First-principles data

Pb2CdMg3O8 in R-3m by r2SCAN meta-GGA (remark: doubtful: it includes the strain energy of another functional's geometry) → formation energy referenced to the Fd-3m phases of Cd2PbO4 and Mg2PbO4 29.80 meV per atom